Simulation summary

Pd5Mg2GeSi2 in P4/mbm / r2SCAN / width of the hyperbolic frequency range: 0.00 eV / avg. Im ε_inter for λ from 800 to 2500 nm: 50